At the harmonic transition-state theory on rev-vdW-DF2 level, the reaction Al(CH3)3* → Al(CH3)2* + CH3* on Al-terminated γ-TiAl(110) precovered with 17.5 F per nm² (1.37 nm² cell) (remark: this method missed its lab check on clean surfaces' barriers; the surface itself rearranges; an adsorbed state may be short-lived; the layer has a lower arrangement that the search missed; the barrier may be too high, as the path starts above the reactants' lowest state; the search may have missed a lower arrangement of the layer; may include a further rebuilding of the surface) shows a log10 of the forward rate constant in s⁻¹ (200 °C) of 5.5, a log10 of the forward rate constant in s⁻¹ (300 °C) of 6.6 and a log10 of the forward rate constant in s⁻¹ (400 °C) of 7.4.
At the harmonic transition-state theory on rev-vdW-DF2 level, the reaction MoH2(NH3)Cp2* → MoH(NH3)Cp2* + H* on Mo/N-terminated β-Mo2N(001) (remark: this method missed its lab check on barriers; an adsorbate's ring lies on the surface, and has nearly left its metal; the barrier may be far too high, as the path may not begin at the reactant's lowest pose) shows a log10 of the forward rate constant in s⁻¹ (200 °C) of 5.1, a log10 of the forward rate constant in s⁻¹ (300 °C) of 6.7, a log10 of the forward rate constant in s⁻¹ (400 °C) of 7.9 and a log10 of the backward rate constant in s⁻¹ (300 °C, per site at unit coverages) of 7.3.
According to harmonic transition-state theory on rev-vdW-DF2, the reaction Al(N(CH3)2)2* → Al(N(CH3)2)* + N(CH3)2* on Al-terminated Ni2Al3(10-11) (remark: this method missed its lab check on barriers) has a log10 of the forward rate constant in s⁻¹ (200 °C) of 6.9, a log10 of the forward rate constant in s⁻¹ (300 °C) of 8.1, a log10 of the forward rate constant in s⁻¹ (400 °C) of 9.0 and a log10 of the backward rate constant in s⁻¹ (300 °C, per site at unit coverages) of 6.5.
At the harmonic transition-state theory on RPBE//rev-vdW-DF2 level, the reaction Rh(cyclo[CH2CHCHCHCHCH])(EtCp)* → Rh(EtCp)* + cyclo[CH2CHCHCHCHCH]* on Rh(100) (remark: an adsorbate's ring lies on the surface, and has nearly left its metal; the barrier may be far too high, as the path may not begin at the reactant's lowest pose) shows a log10 of the forward rate constant in s⁻¹ (200 °C) of 4.3, a log10 of the forward rate constant in s⁻¹ (300 °C) of 5.8 and a log10 of the forward rate constant in s⁻¹ (400 °C) of 6.9.
At the harmonic transition-state theory on rev-vdW-DF2 level, the reaction Sc(Me-amd)3* → Sc(Me-amd)2* + Me-amd* on Al/Sc-terminated Al3Sc(111) precovered with 6.9 CH3 per nm² (2.03 nm² cell, Me-amd: N,N'-dimethylacetamidinate) (remark: this method missed its lab check on clean surfaces' barriers; the layer rearranges into a higher form than its reference, and a lower one may exist; no saddle, and the path may rise further; may be too fast, as any rise to the separated fragments isn't counted) shows a log10 of the forward rate constant in s⁻¹ (200 °C) of -6.1, a log10 of the forward rate constant in s⁻¹ (300 °C) of -3.7, a log10 of the forward rate constant in s⁻¹ (400 °C) of -2.0 and a log10 of the reaction probability per collision from the gas (300 °C, if the layer doesn't block it) of -16.3.
At the harmonic transition-state theory on optB88-vdW//rev-vdW-DF2 level, the reaction Ni(CH2CHCH2)(Cp)* → Ni(cyclo[CCHCHCHCH])(CH2CHCH2)* + H* on Ni/Si-terminated NiSi(111) precovered with 5.2 Cl per nm² (surface cell area 1.16 nm²) (remark: the same calculation in rev-vdW-DF2 missed its lab check on clean surfaces' barriers; the layer rearranges into a higher form than its reference, and a lower one may exist; the search may have missed a lower arrangement of the layer; may be too fast, as any rise to the separated fragments isn't counted) shows a log10 of the forward rate constant in s⁻¹ (200 °C) of 0.8, a log10 of the forward rate constant in s⁻¹ (300 °C) of 2.7, a log10 of the forward rate constant in s⁻¹ (400 °C) of 4.0 and a log10 of the reaction probability per collision from the gas (300 °C, if the layer doesn't block it) of -7.1.
According to harmonic transition-state theory on RPBE//rev-vdW-DF2, the reaction Ru(CH2CHCHCH2)(PhEt)* → Ru(CH2CHCHCH2)* + PhEt* on Ru(0001) (PhEt: ethylbenzene) (remark: a bond is so stretched that an adsorbate may be little more than its pieces) has a log10 of the forward rate constant in s⁻¹ (200 °C) of 8.0, a log10 of the forward rate constant in s⁻¹ (300 °C) of 8.8 and a log10 of the forward rate constant in s⁻¹ (400 °C) of 9.3.
According to harmonic transition-state theory on RPBE//rev-vdW-DF2, the dissociation of adsorbed SiH3N(CH3)2 into adsorbed SiH2N(CH3)2 and H on Mo/Si-terminated tetragonal MoSi2(110) has a log10 of the forward rate constant in s⁻¹ (200 °C) of 9.3, a log10 of the forward rate constant in s⁻¹ (300 °C) of 9.7, a log10 of the forward rate constant in s⁻¹ (400 °C) of 10.1, a log10 of the backward rate constant in s⁻¹ (300 °C, per site at unit coverages) of 9.0 and a log10 of the reaction probability per collision from the gas (300 °C) of -4.0.
At the harmonic transition-state theory on RPBE//rev-vdW-DF2 level, the reaction HfH(NH2)CpCl* → Hf(NH2)CpCl* + H* on Hf/N-terminated HfN(100) shows a log10 of the forward rate constant in s⁻¹ (200 °C) of 3.9, a log10 of the forward rate constant in s⁻¹ (300 °C) of 5.6, a log10 of the forward rate constant in s⁻¹ (400 °C) of 6.8 and a log10 of the backward rate constant in s⁻¹ (300 °C, per site at unit coverages) of 9.7.
According to harmonic transition-state theory on rev-vdW-DF2, CH3OH* dissociation into CH2OH* + H* on the Ir(211) surface at an acac coverage of 1.6 nm⁻² (1.82 nm² cell, acac: acetylacetonate) (remark: this method missed its lab check on clean surfaces' barriers; the layer has a lower arrangement that the search missed; the layer rearranges into a higher form than its reference, and a lower one may exist; the search may have missed a lower arrangement of the layer) has a log10 of the forward rate constant in s⁻¹ (200 °C) of 6.6, a log10 of the forward rate constant in s⁻¹ (300 °C) of 7.6, a log10 of the forward rate constant in s⁻¹ (400 °C) of 8.3 and a log10 of the backward rate constant in s⁻¹ (300 °C, per site at unit coverages) of 2.0.
According to harmonic transition-state theory on RPBE//rev-vdW-DF2, the reaction CoCl* → Co* + Cl* on Co/Si-terminated CoSi2(110) has a log10 of the forward rate constant in s⁻¹ (200 °C) of 12.5, a log10 of the forward rate constant in s⁻¹ (300 °C) of 12.5, a log10 of the forward rate constant in s⁻¹ (400 °C) of 12.4 and a log10 of the backward rate constant in s⁻¹ (300 °C, per site at unit coverages) of 8.2.
According to harmonic transition-state theory on RPBE//rev-vdW-DF2, the reaction AlHF* → AlH* + F* on Al-terminated NiAl(100) has a log10 of the forward rate constant in s⁻¹ (200 °C) of 5.3, a log10 of the forward rate constant in s⁻¹ (300 °C) of 6.5, a log10 of the forward rate constant in s⁻¹ (400 °C) of 7.3 and a log10 of the backward rate constant in s⁻¹ (300 °C, per site at unit coverages) of 3.5.
According to harmonic transition-state theory on rev-vdW-DF2, the reaction CH3CCH2* → CH3CCH* + H* on Si/Ti-terminated C54-TiSi2(131) (axes a < b < c) (remark: this method missed its lab check on barriers) has a log10 of the forward rate constant in s⁻¹ (200 °C) of 9.5, a log10 of the forward rate constant in s⁻¹ (300 °C) of 10.2, a log10 of the forward rate constant in s⁻¹ (400 °C) of 10.7 and a log10 of the backward rate constant in s⁻¹ (300 °C, per site at unit coverages) of 8.6.
At the harmonic transition-state theory on r2SCAN+rVV10//rev-vdW-DF2 level, the reaction MoCl4* + Al* → MoCl3* + AlCl* on Mo(321) precovered with 5.4 Al per nm² (surface cell area 1.11 nm²) (remark: the same calculation in rev-vdW-DF2 missed its lab check on clean surfaces' barriers; it may split as it lands; only an estimate, as no saddle converged; may be too fast, as any rise to the separated fragments isn't counted) shows a log10 of the forward rate constant in s⁻¹ (200 °C, per site at unit coverages) of 5.3, a log10 of the forward rate constant in s⁻¹ (300 °C, per site at unit coverages) of 6.6 and a log10 of the forward rate constant in s⁻¹ (400 °C, per site at unit coverages) of 7.6.
According to harmonic transition-state theory on r2SCAN+rVV10//rev-vdW-DF2, *CH2CC → *CHCC + *H on the Si/Ti-terminated Ti5Si3(0001) facet (remark: the same calculation in rev-vdW-DF2 missed its lab check on barriers; run without spin, with rev-vdW-DF2's change with spin added; the program warned about an electronic state) has a log10 of the forward rate constant in s⁻¹ (200 °C) of 3.7, a log10 of the forward rate constant in s⁻¹ (300 °C) of 5.3, a log10 of the forward rate constant in s⁻¹ (400 °C) of 6.4 and a log10 of the backward rate constant in s⁻¹ (300 °C, per site at unit coverages) of -6.1.
At the harmonic transition-state theory on rev-vdW-DF2 level, H loss from Si3H8* to give SiH3SiHSiH3* and H* on the Si-terminated (110) facet of Mo3Si already carrying 14.8 F adatoms per nm² (surface cell area 1.35 nm²) (remark: this method missed its lab check on clean surfaces' barriers; the surface itself rearranges; the layer rearranges into a lower form than its reference; it may split as it lands; counts from the reactant's rearranged layer; may include a further rebuilding of the surface) shows a log10 of the forward rate constant in s⁻¹ (200 °C) of -0.3, a log10 of the forward rate constant in s⁻¹ (300 °C) of 1.6 and a log10 of the forward rate constant in s⁻¹ (400 °C) of 3.0.
According to harmonic transition-state theory on optB88-vdW//rev-vdW-DF2, the reaction Ta(CH2)* → Ta* + CH2* on N-terminated ε-TaN(10-11) (remark: the same calculation in rev-vdW-DF2 missed its lab check on barriers) has a log10 of the forward rate constant in s⁻¹ (200 °C) of 4.7, a log10 of the forward rate constant in s⁻¹ (300 °C) of 6.1, a log10 of the forward rate constant in s⁻¹ (400 °C) of 7.1 and a log10 of the backward rate constant in s⁻¹ (300 °C, per site at unit coverages) of 9.5.
At the harmonic transition-state theory on RPBE//rev-vdW-DF2 level, the reaction cyclo[CCHCHCHCH]* → CHCHCHCHC* on Al/Cu-terminated θ-CuAl2(101) shows a log10 of the forward rate constant in s⁻¹ (200 °C) of -4.6, a log10 of the forward rate constant in s⁻¹ (300 °C) of -1.5, a log10 of the forward rate constant in s⁻¹ (400 °C) of 0.7 and a log10 of the backward rate constant in s⁻¹ (300 °C) of 6.7.
At the harmonic transition-state theory on RPBE//rev-vdW-DF2 level, the dissociation of adsorbed CH3COH into adsorbed CH3CO and H on Pt(111) shows a log10 of the forward rate constant in s⁻¹ (200 °C) of 11.7, a log10 of the forward rate constant in s⁻¹ (300 °C) of 11.9, a log10 of the forward rate constant in s⁻¹ (400 °C) of 12.1 and a log10 of the backward rate constant in s⁻¹ (300 °C, per site at unit coverages) of 10.7.
At the harmonic transition-state theory on rev-vdW-DF2 level, splitting of Hf(CH3O)* into Hf* and CH3O* on Si-terminated HfSi(210), indexed with b < c < a (remark: this method missed its lab check on barriers; the saddle has no imaginary mode on a rigid slab) shows a log10 of the forward rate constant in s⁻¹ (200 °C) of -2.9, a log10 of the forward rate constant in s⁻¹ (300 °C) of -0.1, a log10 of the forward rate constant in s⁻¹ (400 °C) of 1.8 and a log10 of the backward rate constant in s⁻¹ (300 °C, per site at unit coverages) of 7.7.
According to harmonic transition-state theory on optB88-vdW//rev-vdW-DF2, *Al(C2H5)Cl2 → *Al(C2H5)Cl + *Cl on the Al/Ru-terminated RuAl(110) facet (remark: the same calculation in rev-vdW-DF2 missed its lab check on barriers; the saddle is mainly another motion than the bond's breaking) has a log10 of the forward rate constant in s⁻¹ (200 °C) of 10.5, a log10 of the forward rate constant in s⁻¹ (300 °C) of 11.0, a log10 of the forward rate constant in s⁻¹ (400 °C) of 11.3, a log10 of the backward rate constant in s⁻¹ (300 °C, per site at unit coverages) of 12.2 and a log10 of the reaction probability per collision from the gas (300 °C) of 0.0.
According to harmonic transition-state theory on RPBE//rev-vdW-DF2, SiH3Cl* → SiH2Cl* + H* (MnP-type RhSi(011), b < a < c, Si-terminated, precovered with 12.6 Si nm⁻²) (surface cell area 1.58 nm²) (remark: the search may have missed a lower arrangement of the layer; the reactant is unbound in this method, so this means little) has a log10 of the forward rate constant in s⁻¹ (200 °C) of 7.7, a log10 of the forward rate constant in s⁻¹ (300 °C) of 8.4 and a log10 of the forward rate constant in s⁻¹ (400 °C) of 8.8.
According to harmonic transition-state theory on rev-vdW-DF2, SiH3CH3* → SiH2CH3* + H* over RuSi(110) in the CsCl structure type, Ru/Si-terminated, carrying 6.2 CO/nm² (surface cell area 0.97 nm²) (remark: this method missed its lab check on clean surfaces' barriers; it may split as it lands) has a log10 of the forward rate constant in s⁻¹ (200 °C) of 6.4, a log10 of the forward rate constant in s⁻¹ (300 °C) of 7.6 and a log10 of the forward rate constant in s⁻¹ (400 °C) of 8.4.
At the harmonic transition-state theory on r2SCAN+rVV10//rev-vdW-DF2 level, Ni–CH3CH(CH3)NCHCHNC(CH3)CH3 bond cleavage in adsorbed Ni(CH3CH(CH3)NCHCHNC(CH3)CH3) on Ni(111), with both fragments staying adsorbed (remark: the same calculation in rev-vdW-DF2 missed its lab check on barriers; DFT didn't follow the whole path) shows a log10 of the forward rate constant in s⁻¹ (200 °C) of 1.9, a log10 of the forward rate constant in s⁻¹ (300 °C) of 3.6, a log10 of the forward rate constant in s⁻¹ (400 °C) of 4.7 and a log10 of the backward rate constant in s⁻¹ (300 °C, per site at unit coverages) of 6.5.